Mg6Pt5Ag, (001) film, about 14 Å thick ({101} on the underlying tetragonal axes), with Cd for the outermost Mg by HISS -> theoretical energy band gap 0.0 eV
La$_{3}$Al$_{4}$Ge$_{2}$ (C2/m, no. 12), (010) surface, 4.3 Å film by HISS+SOC -> theoretical energy band gap 0.0 eV
MnTeMoO$_{6}$ (P2$_{1}$2$_{1}$2, no. 18), ultrathin sheet, 2 layers by HSE03 (remark: not the ground state) -> theoretical energy band gap 2.6 eV
K$_{4}$Ag$_{2}$SbBi (Amm2, no. 38) by HSE -> theoretical energy band gap 1.6 eV
V2GaC (P63/mmc) by HSE -> theoretical energy band gap 0.0 eV
Ba$_{2}$IrO$_{6}$ (Fm$\bar{3}$m, no. 225), (110) surface, 8.6 Å film by HSE -> theoretical energy band gap 0.0 eV
SrAuAs (P63/mmc), (11-20) surface, 8.9 Å film by HISS -> theoretical energy band gap 1.1 eV
YPt$_{2}$Al (R$\bar{3}$m, no. 166), (11$\bar{2}$0) surface, 6.5 Å film by HSEsol -> theoretical energy band gap 0.0 eV
BaCa6 (R-3), (10-10) surface, 14.2 Å film by optPBE-vdW -> theoretical energy band gap 0.0 eV
fcc Pd, (311) surface, 3.5 Å film by GGA-PBEsol -> theoretical energy band gap 0.0 eV [measured: bulk Pd (Fm-3m): band gap 0 eV (a metal, no gap)]
Hf$_{2}$RuSi$_{2}$ (P4/mbm, no. 127), (100) surface, 9.4 Å film by HSE12s -> theoretical energy band gap 0.0 eV
BaNi$_{3}$P$_{2}$ (C2/m, no. 12) by r²SCAN -> theoretical energy band gap 0.0 eV
Mg$_{2}$Y$_{2}$Cu (Ibam, no. 72), (100) surface, 9.5 Å film by HSE -> theoretical energy band gap 0.0 eV
Ca4AuAgN2 (Amm2) by HSE (remark: doubtful: the gap is so narrow that the bands may be crossed or inverted) -> theoretical energy band gap 0.1 eV
BiSO$_{3}$F (P2$_{1}$/m, no. 11) by GGA-PBEsol -> theoretical energy band gap 3.0 eV
Fr$_{4}$Pd$_{2}$SbAs (Amm2, no. 38) by r²SCAN-L -> theoretical energy band gap 0.0 eV